r²SCAN predicts that Sb on Si's site with added H near the interface of nitrided SiO2 on the polar faces of 4H-SiC (3.1 Å inside 4H-SiC at interface 1 with nitrided SiO2 (Si face, (0001))) (remark: one site in one model; its depth differs with its charge; not checked against measurements) has a reaction energy ΔE for passivation with H2 molecules as the atom reservoir (ΔE < 0 if exothermic, E_F at midgap in 4H-SiC) of -0.24 eV.